DFT results

compound  symmetry  system  functional  lowest phonon frequency at 8% mean linear strain (small-supercell wavevectors, translational modes excluded, negative if imaginary) [THz]
NiAl  Pm-3m  under negative hydrostatic pressure  DFT (r2SCAN)  1.26